Computed values

crystal  case  theory  remark  adsorption energy (negative if bound) [eV]
HfCl4 adsorbed at the bare (10-10) facet of AlN  non-dissociative adsorption, θ = 1.08 nm⁻²  RPA+rSE@PBEsol//r2SCAN+rVV10  not checked against measurements  -5.03